Relaxed structures from a DFT study of a regular Ga-O bond near the interface of Al2O3 on GaN(0001)

They can include metastable forms and reference structures, such as a clean host or a free molecule. Learned potentials proposed many of the starting structures, and made any amorphous part.

A reaction's end (Al52FGa75H5N75O79), relaxed in r2SCAN:
287
Lattice="11.4785 0 0 -0.4415 11.47 0 -0.3313 -0.3754 23.6772" pbc="T T T"
N 7.866 5.503 0.04
N 0.794 10.098 0.038
N 8.741 2.459 0.105
N 2.526 4.003 0.096
N 10.955 4.794 0.116
N 6.54 0.179 0.231
N 0.336 1.693 0.191
N 4.756 6.268 0.152
N 1.688 7.067 0.245
N 6.97 8.559 0.151
N 3.911 9.373 0.19
N 10.053 7.837 0.283
N 9.157 10.889 0.288
Ga 5.158 1.489 0.672
Ga 2.157 2.193 0.709
Ga 7.357 3.741 0.667
Ga 4.315 4.477 0.747
Ga 2.546 10.63 0.743
Ga 8.301 0.737 0.847
Ga 10.474 3.017 0.76
Ga 1.223 5.249 0.797
Ga 9.581 6.011 0.797
Ga 6.557 6.755 0.766
Ga 3.488 7.576 0.804
Ga 0.347 8.364 0.828
Ga 5.675 9.834 0.824
Ga 10.967 11.344 0.798
Ga 8.691 9.083 0.882
N 5.18 1.452 2.664
N 2.108 2.209 2.678
N 10.499 2.982 2.715
N 7.392 3.736 2.671
N 4.304 4.499 2.711
N 1.224 5.273 2.74
N 9.61 6.024 2.749
N 6.526 6.795 2.727
N 3.435 7.571 2.745
N 2.537 10.632 2.709
N 10.95 11.385 2.741
N 8.284 0.701 2.776
N 0.352 8.341 2.765
N 8.722 9.098 2.806
N 5.647 9.865 2.761
Ga 3.428 0.945 3.344
Ga 5.636 3.225 3.329
Ga 6.503 0.196 3.363
Ga 0.348 1.709 3.358
Ga 8.724 2.494 3.365
Ga 2.545 3.986 3.355
Ga 10.938 4.758 3.381
Ga 7.837 5.507 3.351
Ga 4.758 6.282 3.351
Ga 1.671 7.053 3.385
Ga 10.057 7.811 3.385
Ga 6.953 8.576 3.399
Ga 3.865 9.365 3.363
Ga 0.793 10.123 3.399
Ga 9.175 10.893 3.393
N 6.508 0.194 5.315
N 3.414 0.949 5.306
N 0.339 1.707 5.318
N 8.734 2.481 5.324
N 5.633 3.235 5.293
N 2.53 3.994 5.316
N 10.934 4.757 5.336
N 7.84 5.525 5.305
N 4.746 6.299 5.306
N 1.654 7.053 5.335
N 10.053 7.817 5.337
N 6.955 8.597 5.343
N 3.854 9.368 5.316
N 0.776 10.12 5.345
N 9.176 10.893 5.344
Ga 5.176 1.459 5.948
Ga 7.398 3.747 5.945
Ga 4.302 4.509 5.925
Ga 6.518 6.801 5.938
Ga 3.422 7.579 5.942
Ga 5.62 9.881 5.949
Ga 11.382 -0.069 5.986
Ga 8.278 0.694 5.956
Ga 2.094 2.216 5.976
Ga 10.5 2.974 5.981
Ga 1.215 5.271 5.981
Ga 9.602 6.031 5.955
Ga 0.336 8.333 5.978
Ga 8.734 9.102 5.963
Ga 2.537 10.643 5.974
N -0.088 -0.073 7.946
N 8.277 0.684 7.911
N 5.162 1.464 7.897
N 2.081 2.222 7.942
N 10.508 2.966 7.947
N 7.402 3.749 7.896
N 4.293 4.522 7.872
N 9.594 6.028 7.906
N 6.52 6.818 7.882
N 3.41 7.59 7.891
N 0.332 8.333 7.932
N 8.743 9.105 7.916
N 5.608 9.895 7.897
N 2.521 10.65 7.928
N 1.202 5.277 7.952
Ga 6.496 0.211 8.549
Ga 8.724 2.466 8.54
Ga 5.621 3.25 8.499
Ga 7.827 5.538 8.543
Ga 4.745 6.313 8.481
Ga 6.948 8.622 8.486
Ga 3.844 9.373 8.54
Ga 3.408 0.958 8.587
Ga 0.339 1.688 8.637
Ga 2.548 4.002 8.556
Ga 10.896 4.766 8.581
Ga 1.661 7.072 8.563
Ga 10.047 7.797 8.558
Ga 0.775 10.105 8.598
Ga 9.18 10.898 8.56
N 5.619 3.274 10.424
N 4.745 6.337 10.403
N 6.941 8.663 10.416
N 6.472 0.248 10.501
N 3.381 0.969 10.549
N 8.727 2.466 10.482
N 2.566 4.016 10.526
N 7.793 5.547 10.502
N 1.671 7.064 10.537
N 10.039 7.769 10.51
N 3.824 9.383 10.489
N 9.202 10.899 10.512
N 10.865 4.768 10.557
N 0.783 10.056 10.567
N 0.337 1.658 10.652
Ga 7.379 3.738 11.047
Ga 6.477 6.868 11.048
Ga 8.719 9.111 11.002
Ga 10.462 2.957 11.144
Ga 4.358 4.574 11.065
Ga 1.2 5.273 11.051
Ga 3.454 7.589 11.107
Ga 5.608 9.921 11.056
Ga 8.264 0.68 11.168
Ga 5.148 1.539 11.162
Ga 2.108 2.263 11.24
Ga 0.312 8.267 11.2
Ga 2.524 10.648 11.184
Ga -0.088 -0.179 11.287
Ga 9.513 6.034 11.264
H 8.303 0.615 12.702
O 6.493 7.355 12.82
O 8.893 8.972 12.842
O 4.879 1.916 12.945
O 7.327 3.408 12.879
O 4.754 4.767 12.901
O 1.05 5.226 12.885
O 3.773 7.444 12.926
O 5.295 9.943 12.878
O 1.818 2.599 13.093
O 10.389 3.077 13.077
O 8.98 6.121 13.107
O 0.128 7.978 13.092
O -0.255 10.719 13.13
O 2.557 10.924 13.075
Al 8.04 7.637 13.647
Al 5.62 3.328 13.725
Al 0.451 3.772 13.813
Al 5.204 8.324 13.811
Al 8.736 2.926 13.872
Al 10.353 9.195 13.853
Al 4.181 10.899 13.902
Al 3.963 5.983 13.983
Al 0.793 6.585 14.087
Al 1.617 -0.075 14.253
Al 2.767 2.604 14.623
O 8.64 1.347 14.729
O -0.331 5.295 14.851
Al 9.294 5.751 14.911
O 2.397 6.128 14.865
O 6.885 8.622 14.851
O 5.522 0.418 15.025
O 4.098 3.749 15.018
O 9.472 7.648 15.023
O 4.097 9.398 14.958
H 2.109 9.487 15.001
O 0.363 0.833 15.15
O 5.048 6.85 15.06
O 3.018 0.95 15.191
O 6.609 2.98 15.24
O 8.971 4.014 15.194
O 9.46 10.214 15.155
Al 10.098 0.485 15.365
O 1.241 3.249 15.425
O 1.389 10.005 15.417
F 0.522 7.753 15.491
Al 7.007 1.171 15.578
O 7.486 5.922 15.641
Al 7.949 9.611 15.905
Al 6.468 7.304 16.126
Al 7.468 4.208 16.313
Al 4.477 0.842 16.49
O 7.304 11.099 16.524
Al -0.206 4.937 16.632
Al 2.371 6.356 16.627
Al 0.562 1.933 16.655
Al 4.031 9.116 16.684
Al 4.42 3.971 16.767
O 10.286 1.31 16.889
O 9.723 5.841 16.921
Al 1.015 9.02 16.898
Al 9.6 7.618 17.003
O 2.591 8.092 16.951
O 7.952 8.275 17.075
O 6.15 1.411 17.195
O 3.84 2.38 17.276
O 0.838 6.061 17.329
O 5.979 4.524 17.419
O 5.321 8.048 17.357
O 10.777 8.918 17.379
O 3.956 10.738 17.439
O -0.185 3.429 17.541
O 3.349 5.188 17.5
O 8.524 3.811 17.779
Al 9.601 2.45 18.043
Al 7.177 0.358 18.061
O 1.512 1.357 18.073
O 1.566 9.824 18.482
Al 9.068 5.359 18.695
O 8.49 1.194 18.783
Al 3.302 2.325 18.96
O 9.726 7.224 18.962
Al 5.076 7.679 19.082
Al 10.287 9.288 19.096
Al 1.539 -0.04 19.188
O 5.916 10.783 19.223
O 2.107 3.655 19.331
Al 5.909 4.649 19.251
O 8.689 10.106 19.334
O -0.622 11 19.306
Al 0.291 3.45 19.422
Al 2.948 5.292 19.403
O 3.767 8.828 19.448
Al 4.1 10.661 19.35
O 10.684 4.931 19.483
O 4.672 6.022 19.497
O 3.396 0.606 19.58
O 10.575 2.155 19.555
O 1.747 6.644 19.598
Al 9.863 0.476 19.682
O 4.795 3.282 19.676
O 7.561 5.217 19.718
Al 1.964 8.442 19.68
Al -0.145 6.638 19.773
O 6.514 8.09 19.937
Al 7.121 9.684 19.859
O 0.122 8.484 20.061
O 1.58 -0.267 21.131
O 6.725 2.075 21.345
O 0.543 3.618 21.329
O 3.075 5.08 21.319
O 3.991 10.643 21.326
O 9.317 0.613 21.416
O 5.83 4.762 21.523
O 10.799 6.321 21.54
O 2.043 8.689 21.49
O 3.405 2.273 21.557
Al 5.236 2.934 21.561
O 8.964 3.849 21.589
O 7.246 9.76 21.63
Al 3.163 0.457 21.68
Al 7.622 5.134 21.657
O 8.035 6.926 21.73
O 10.037 9.268 21.736
O 4.839 7.654 21.752
Al 0.475 9.608 21.763
Al 8.346 2.124 21.889
Al 2.236 3.622 21.892
Al 10.609 4.527 21.903
Al 6.642 8.072 21.888
Al 4.495 5.896 21.957
Al 3.677 9.021 22.011
Al 9.651 7.526 22.129
Al 8.767 10.472 22.149
H -0.013 1.296 22.846
H 6.242 -0.222 22.886
H 1.346 6.717 22.902
N 5.26 2.87 23.649
N 3.091 0.513 23.656

A reaction's end (Al52FGa75H5N75O79), relaxed in r2SCAN:
287
Lattice="11.4785 0 0 -0.4415 11.47 0 -0.3313 -0.3754 23.6772" pbc="T T T"
N 7.876 5.496 0.032
N 0.81 10.09 0.027
N 8.751 2.453 0.098
N 2.538 3.999 0.092
N 10.965 4.789 0.103
N 4.766 6.262 0.142
N 6.98 8.552 0.142
N 6.552 0.173 0.223
N 0.348 1.689 0.182
N 1.698 7.061 0.235
N 3.921 9.364 0.179
N 10.064 7.831 0.272
N 9.17 10.883 0.283
Ga 5.17 1.485 0.664
Ga 2.169 2.189 0.701
Ga 10.485 3.014 0.748
Ga 7.368 3.736 0.659
Ga 4.327 4.472 0.739
Ga 2.557 10.625 0.733
Ga 8.314 0.731 0.838
Ga 1.231 5.244 0.786
Ga 9.591 6.005 0.785
Ga 6.567 6.748 0.756
Ga 3.498 7.569 0.794
Ga 0.357 8.36 0.816
Ga 5.685 9.828 0.812
Ga 10.981 11.338 0.786
Ga 8.702 9.076 0.871
N 5.19 1.451 2.657
N 2.117 2.209 2.67
N 10.508 2.981 2.705
N 7.401 3.736 2.664
N 4.314 4.499 2.704
N 1.232 5.272 2.731
N 9.618 6.023 2.74
N 6.535 6.794 2.719
N 3.443 7.569 2.736
N 2.547 10.631 2.7
N 10.961 11.384 2.731
N 8.294 0.7 2.767
N 0.361 8.34 2.755
N 8.731 9.096 2.796
N 5.656 9.863 2.751
Ga 3.437 0.945 3.333
Ga 0.356 1.708 3.346
Ga 5.645 3.225 3.321
Ga 2.553 3.987 3.345
Ga 7.845 5.507 3.344
Ga 4.767 6.281 3.343
Ga 6.513 0.195 3.352
Ga 8.733 2.495 3.354
Ga 10.946 4.757 3.371
Ga 1.679 7.053 3.375
Ga 10.065 7.81 3.374
Ga 6.962 8.575 3.387
Ga 3.873 9.364 3.351
Ga 0.801 10.122 3.388
Ga 9.185 10.891 3.38
N 6.516 0.197 5.304
N 3.422 0.953 5.297
N 0.345 1.71 5.307
N 8.741 2.486 5.316
N 5.64 3.24 5.287
N 2.538 3.999 5.308
N 10.94 4.761 5.328
N 7.845 5.529 5.3
N 4.755 6.303 5.3
N 1.661 7.057 5.326
N 10.059 7.82 5.327
N 6.963 8.599 5.332
N 3.861 9.37 5.304
N 0.782 10.123 5.334
N 9.184 10.895 5.332
Ga 8.288 0.698 5.941
Ga 5.185 1.464 5.935
Ga 7.405 3.752 5.938
Ga 4.309 4.515 5.916
Ga 9.608 6.035 5.948
Ga 6.525 6.807 5.933
Ga 3.428 7.582 5.933
Ga 5.628 9.882 5.931
Ga 11.389 -0.065 5.974
Ga 2.099 2.221 5.961
Ga 10.508 2.979 5.971
Ga 1.221 5.276 5.971
Ga 0.341 8.336 5.966
Ga 8.741 9.106 5.954
Ga 2.543 10.645 5.96
N -0.082 -0.064 7.933
N 8.288 0.693 7.897
N 5.171 1.472 7.888
N 2.083 2.232 7.927
N 10.513 2.974 7.939
N 7.405 3.759 7.893
N 4.299 4.531 7.867
N 1.205 5.286 7.942
N 9.596 6.036 7.9
N 6.525 6.83 7.881
N 3.415 7.597 7.883
N 0.333 8.338 7.92
N 8.747 9.114 7.909
N 5.613 9.899 7.877
N 2.526 10.656 7.915
Ga 6.51 0.208 8.52
Ga 8.73 2.474 8.531
Ga 5.626 3.26 8.487
Ga 2.55 4.011 8.543
Ga 7.83 5.55 8.54
Ga 4.75 6.324 8.476
Ga 6.952 8.638 8.485
Ga 3.853 9.383 8.526
Ga 3.409 0.967 8.56
Ga 0.344 1.694 8.628
Ga 10.899 4.775 8.573
Ga 1.664 7.081 8.552
Ga 10.05 7.806 8.552
Ga 0.776 10.111 8.584
Ga 9.188 10.905 8.551
N 5.619 3.285 10.428
N 4.748 6.351 10.405
N 6.938 8.695 10.418
N 6.492 0.249 10.466
N 3.389 0.989 10.524
N 8.731 2.481 10.473
N 2.567 4.029 10.51
N 10.865 4.781 10.548
N 7.788 5.563 10.502
N 1.673 7.078 10.525
N 10.038 7.781 10.503
N 3.831 9.4 10.472
N 0.781 10.062 10.548
N 9.208 10.913 10.503
N 0.343 1.666 10.645
Ga 7.386 3.752 11.046
Ga 1.201 5.288 11.039
Ga 6.48 6.899 11.043
Ga 8.724 9.129 11.006
Ga 5.171 1.531 11.061
Ga 10.469 2.969 11.136
Ga 4.351 4.591 11.054
Ga 3.452 7.612 11.09
Ga 5.597 9.948 11.089
Ga 8.275 0.691 11.155
Ga 2.106 2.276 11.231
Ga 0.312 8.277 11.2
Ga 2.517 10.656 11.155
Ga -0.083 -0.174 11.289
Ga 9.513 6.049 11.261
H 8.286 0.628 12.69
O 6.487 7.445 12.803
O 8.912 8.987 12.843
O 4.994 1.717 12.945
O 7.312 3.379 12.871
O 4.742 4.723 12.904
O 1.06 5.242 12.869
O 3.785 7.498 12.912
O 5.194 10.096 12.908
O 2.541 11.006 13.007
O 1.867 2.655 13.083
O 10.4 3.082 13.063
O 8.955 6.133 13.095
O 0.136 7.97 13.086
O -0.271 10.71 13.111
Al 8.042 7.668 13.645
Al 4.615 0.019 13.694
Al 5.629 3.279 13.744
Al 0.469 3.785 13.8
Al 5.203 8.432 13.79
Al 8.744 2.913 13.865
Al 3.995 6.03 13.95
Al 10.383 9.193 13.868
Al 0.811 6.587 14.083
Al 1.625 -0.206 14.275
Al 2.745 2.589 14.649
O 8.693 1.337 14.726
O -0.322 5.275 14.826
O 2.434 6.119 14.848
H 3.052 9.294 14.782
Al 9.296 5.758 14.896
O 6.866 8.681 14.855
O 4.15 3.652 15.003
O 5.077 6.883 15.021
O 9.465 7.652 15.01
O 4.004 9.337 15.023
O 5.627 0.343 15.082
O 0.422 0.879 15.104
O 3.191 0.925 15.071
O 6.652 2.943 15.233
O 8.975 4.019 15.171
O 9.482 10.215 15.156
Al 10.166 0.479 15.338
O 1.261 3.259 15.439
O 1.339 9.993 15.418
F 0.516 7.662 15.51
Al 7.085 1.149 15.617
O 7.485 5.923 15.634
Al 7.975 9.625 15.916
Al 6.473 7.32 16.108
Al 7.487 4.203 16.304
Al 4.554 0.812 16.499
Al -0.206 4.904 16.606
Al 2.366 6.325 16.62
O 7.363 11.108 16.573
Al 0.574 1.919 16.658
Al 4.443 3.933 16.754
Al 1.022 9.065 16.818
Al 3.983 9.091 16.805
O 10.322 1.271 16.887
O 9.736 5.829 16.894
Al 9.61 7.604 17.006
O 2.566 8.046 17.009
O 7.959 8.267 17.062
O 6.195 1.417 17.224
O 3.858 2.34 17.256
O 0.862 5.965 17.346
O 5.998 4.492 17.403
O 5.326 8.033 17.358
O 10.79 8.893 17.375
O -0.191 3.403 17.531
O 3.377 5.16 17.473
O 3.995 10.739 17.472
O 8.55 3.793 17.762
Al 9.635 2.434 18.035
Al 7.211 0.362 18.099
O 1.55 1.355 18.064
O 1.586 9.827 18.471
Al 9.083 5.343 18.685
O 8.523 1.203 18.807
Al 3.301 2.305 18.936
O 9.729 7.185 18.948
Al 5.1 7.659 19.086
Al 10.323 9.299 19.071
Al 1.567 -0.05 19.177
Al 5.92 4.626 19.233
O 5.948 10.78 19.248
O 2.122 3.644 19.315
O 8.719 10.099 19.331
O -0.595 11.002 19.297
Al 0.31 3.447 19.417
Al 2.959 5.279 19.383
O 3.793 8.824 19.417
Al 4.131 10.663 19.378
O 10.692 4.91 19.488
O 4.687 6.003 19.482
O 3.415 0.602 19.592
O 10.614 2.141 19.553
O 1.762 6.631 19.59
Al 1.974 8.433 19.634
Al 9.895 0.474 19.69
O 4.803 3.265 19.66
O 7.57 5.195 19.705
Al -0.132 6.624 19.755
O 6.54 8.074 19.931
Al 7.154 9.666 19.854
O 0.13 8.47 20.041
O 1.594 -0.273 21.129
O 6.733 2.061 21.34
O 0.562 3.613 21.325
O 3.09 5.07 21.307
O 4.007 10.631 21.327
O 9.337 0.606 21.419
Al 5.244 2.924 21.549
O 5.84 4.748 21.517
O 10.815 6.315 21.529
O 2.059 8.681 21.458
O 3.42 2.269 21.563
O 8.974 3.837 21.581
Al 7.633 5.121 21.643
O 7.272 9.743 21.625
Al 3.175 0.453 21.674
O 8.05 6.912 21.722
O 4.852 7.645 21.734
O 10.059 9.26 21.733
Al 0.493 9.596 21.746
Al 8.356 2.114 21.88
Al 2.252 3.617 21.888
Al 10.622 4.521 21.883
Al 4.507 5.885 21.945
Al 6.658 8.059 21.882
Al 3.684 9.007 22.002
Al 9.667 7.517 22.116
Al 8.789 10.461 22.144
H 0.001 1.292 22.837
H 6.253 -0.226 22.878
H 1.355 6.71 22.891
N 5.272 2.864 23.645
N 3.104 0.508 23.651

A reaction's end (Al52FGa75H5N75O79), relaxed in r2SCAN:
287
Lattice="11.4785 0 0 -0.4415 11.47 0 -0.3313 -0.3754 23.6772" pbc="T T T"
N 7.869 5.493 0.034
N 0.799 10.084 0.024
N 8.751 2.453 0.104
N 2.537 4.007 0.067
N 10.961 4.783 0.112
N 6.968 8.55 0.141
N 6.547 0.172 0.215
N 0.344 1.685 0.175
N 4.753 6.262 0.156
N 1.691 7.062 0.243
N 3.909 9.364 0.177
N 10.049 7.83 0.295
N 9.157 10.882 0.281
Ga 5.168 1.48 0.663
Ga 2.166 2.195 0.686
Ga 7.368 3.734 0.671
Ga 4.32 4.469 0.744
Ga 2.551 10.627 0.731
Ga 8.307 0.731 0.844
Ga 10.485 3.007 0.759
Ga 1.231 5.242 0.789
Ga 9.586 5.999 0.799
Ga 6.561 6.747 0.764
Ga 3.489 7.571 0.809
Ga 0.35 8.355 0.826
Ga 5.677 9.828 0.811
Ga 10.972 11.336 0.784
Ga 8.688 9.078 0.884
N 5.201 1.448 2.648
N 2.127 2.208 2.651
N 10.515 2.977 2.706
N 7.41 3.733 2.666
N 4.324 4.493 2.7
N 1.242 5.266 2.73
N 9.626 6.018 2.744
N 6.545 6.79 2.721
N 3.453 7.565 2.743
N 5.666 9.86 2.745
N 2.555 10.628 2.692
N 10.967 11.38 2.725
N 8.3 0.698 2.767
N 0.369 8.334 2.758
N 8.736 9.092 2.801
Ga 3.447 0.945 3.324
Ga 0.37 1.706 3.342
Ga 5.655 3.22 3.326
Ga 2.565 3.979 3.345
Ga 4.78 6.275 3.349
Ga 6.521 0.189 3.357
Ga 8.743 2.489 3.362
Ga 10.956 4.752 3.375
Ga 7.856 5.503 3.355
Ga 1.689 7.047 3.381
Ga 10.073 7.805 3.381
Ga 6.969 8.571 3.397
Ga 3.887 9.362 3.351
Ga 0.81 10.118 3.386
Ga 9.191 10.888 3.382
N 6.536 0.188 5.304
N 3.446 0.952 5.278
N 0.37 1.712 5.295
N 8.761 2.478 5.316
N 5.664 3.234 5.284
N 2.565 3.987 5.298
N 10.959 4.756 5.324
N 7.873 5.525 5.305
N 4.785 6.292 5.298
N 1.688 7.046 5.327
N 10.084 7.813 5.33
N 6.988 8.592 5.337
N 3.894 9.363 5.296
N 0.805 10.118 5.328
N 9.199 10.887 5.325
Ga 8.307 0.689 5.948
Ga 5.206 1.457 5.937
Ga 7.427 3.747 5.943
Ga 4.333 4.507 5.924
Ga 6.554 6.801 5.947
Ga 3.463 7.575 5.928
Ga 5.658 9.875 5.949
Ga 2.579 10.643 5.937
Ga -0.076 -0.063 5.954
Ga 2.127 2.211 5.965
Ga 10.529 2.974 5.972
Ga 1.245 5.255 5.961
Ga 9.634 6.03 5.962
Ga 0.368 8.328 5.966
Ga 8.768 9.099 5.963
N -0.069 -0.055 7.896
N 8.318 0.68 7.898
N 5.202 1.463 7.881
N 2.123 2.214 7.927
N 10.539 2.97 7.933
N 7.439 3.756 7.889
N 4.33 4.523 7.869
N 1.239 5.246 7.918
N 9.641 6.034 7.917
N 6.575 6.823 7.889
N 3.47 7.586 7.868
N 0.386 8.329 7.922
N 8.798 9.101 7.915
N 5.665 9.886 7.894
N 2.584 10.653 7.873
Ga 6.537 0.211 8.536
Ga 8.756 2.464 8.525
Ga 5.66 3.247 8.491
Ga 4.801 6.314 8.489
Ga 1.727 7.029 8.499
Ga 7.012 8.624 8.514
Ga 3.889 9.377 8.527
Ga 0.825 10.151 8.503
Ga 3.45 0.946 8.578
Ga 0.374 1.69 8.616
Ga 2.589 3.991 8.558
Ga 10.94 4.761 8.584
Ga 7.873 5.539 8.559
Ga 10.1 7.803 8.568
Ga 9.221 10.894 8.562
N 5.662 3.267 10.412
N 4.817 6.341 10.408
N 1.752 6.981 10.448
N 7.045 8.676 10.449
N 0.83 10.155 10.424
N 6.521 0.255 10.478
N 3.426 0.947 10.528
N 8.753 2.466 10.459
N 2.614 3.998 10.533
N 7.86 5.552 10.522
N 3.885 9.399 10.462
N 9.245 10.901 10.513
N 0.371 1.666 10.617
N 10.911 4.753 10.563
N 10.153 7.782 10.558
Ga 0.497 8.343 10.932
Ga 7.414 3.736 11.048
Ga 4.41 4.573 11.048
Ga 5.667 9.929 11.034
Ga 5.181 1.525 11.14
Ga 10.483 2.937 11.12
Ga 1.242 5.242 11.086
Ga 6.548 6.884 11.081
Ga 3.496 7.619 11.1
Ga 8.83 9.128 11.108
Ga 8.302 0.683 11.155
Ga 2.153 2.227 11.216
Ga 2.554 10.621 11.228
Ga -0.04 -0.168 11.261
Ga 9.587 6.03 11.287
F 1.848 8.732 12.331
H 8.352 0.63 12.689
O 6.685 7.408 12.843
O 4.061 7.468 12.849
O 4.889 1.872 12.925
O 7.323 3.36 12.871
O 4.836 4.731 12.896
O 1.044 5.083 12.926
O 9.162 8.982 12.949
O 5.404 10.005 12.861
O 1.824 2.481 13.068
O 10.354 2.952 13.054
O 9.059 6.122 13.134
O -0.183 10.704 13.066
O 2.612 11.04 13.108
H 1.035 8.242 13.406
Al 5.616 3.266 13.731
Al 8.226 7.692 13.691
Al 0.435 3.572 13.778
O 0.219 7.789 13.758
Al 5.372 8.385 13.795
Al 8.707 2.86 13.868
Al 4.157 6.047 13.878
Al 4.228 10.898 13.884
Al 10.585 9.318 14.128
Al 1.601 -0.185 14.302
Al 0.849 6.215 14.338
Al 2.776 2.487 14.588
O 2.606 6.122 14.72
O 8.589 1.301 14.755
O 11.036 5.016 14.806
Al 9.267 5.666 14.91
O 6.989 8.635 14.877
O 4.26 9.409 14.93
O 4.111 3.596 15.007
O 5.457 0.463 15.055
O 0.328 0.901 15.079
O 5.153 6.849 15.065
O 9.517 7.549 15.149
O 8.88 3.957 15.197
O 2.927 0.863 15.321
O 6.586 2.949 15.251
O 0.746 9.834 15.297
O 9.451 10.257 15.276
Al 10.094 0.535 15.373
O 1.305 3.223 15.396
Al 6.961 1.162 15.611
O 7.532 5.902 15.769
Al 7.953 9.644 15.985
Al 6.524 7.319 16.148
Al 7.417 4.171 16.329
O 0.805 6.387 16.385
Al 2.536 6.489 16.442
Al 4.42 0.856 16.523
Al 0.602 1.961 16.634
Al -0.161 4.949 16.582
Al 4.067 9.163 16.623
O 7.219 11.092 16.572
Al 4.337 3.95 16.738
O 2.567 8.214 16.825
O 10.296 1.428 16.862
Al 1.005 9.189 16.889
O 9.808 5.79 17.03
Al 9.592 7.565 17.014
O 7.964 8.286 17.136
O 6.101 1.43 17.237
O 3.789 2.388 17.342
O 5.308 8.055 17.343
O 5.901 4.493 17.408
O 3.223 5.214 17.43
O 10.824 8.794 17.427
O 3.934 10.74 17.45
O -0.018 3.524 17.563
O 8.495 3.796 17.8
Al 7.111 0.363 18.096
O 1.449 1.343 18.09
Al 9.538 2.43 18.064
O 1.562 9.859 18.493
Al 9.064 5.328 18.718
O 8.469 1.161 18.783
O 9.681 7.218 19.037
Al 3.368 2.342 19.055
Al 5.058 7.67 19.058
Al 10.255 9.252 19.104
Al 1.507 -0.021 19.207
Al 5.892 4.641 19.228
O 5.878 10.763 19.246
O 1.613 6.63 19.347
O 8.669 10.093 19.335
Al 4.059 10.632 19.347
O -0.646 10.973 19.298
Al 0.304 3.43 19.414
O 2.138 3.66 19.369
Al 2.903 5.322 19.356
O 4.63 6.005 19.428
O 3.724 8.787 19.42
O 10.549 2.16 19.531
O 10.693 4.932 19.513
O 3.383 0.604 19.598
Al 1.922 8.433 19.639
Al 9.848 0.456 19.68
O 4.842 3.262 19.712
O 7.536 5.203 19.719
Al -0.226 6.656 19.847
O 6.49 8.07 19.93
Al 7.101 9.664 19.851
O 0.107 8.489 20.088
O 1.568 -0.287 21.132
O 0.534 3.593 21.322
O 3.014 5.162 21.288
O 3.957 10.607 21.31
O 9.318 0.604 21.413
O 6.738 2.066 21.352
O 3.401 2.285 21.529
O 5.803 4.774 21.534
O 2.031 8.62 21.461
Al 5.259 2.932 21.584
O 8.959 3.846 21.581
O 10.793 6.319 21.584
O 7.233 9.746 21.621
Al 3.156 0.45 21.668
Al 7.604 5.126 21.662
O 8.023 6.915 21.727
O 4.826 7.639 21.737
O 10.017 9.252 21.74
Al 0.467 9.58 21.757
Al 8.357 2.118 21.895
Al 2.235 3.647 21.858
Al 10.606 4.51 21.904
Al 6.628 8.059 21.883
Al 4.468 5.897 21.971
Al 3.655 8.992 22.001
Al 8.753 10.46 22.144
Al 9.625 7.522 22.152
H -0.01 1.29 22.831
H 6.255 -0.229 22.872
H 1.356 6.716 22.9
N 3.099 0.511 23.636
N 5.268 2.864 23.641
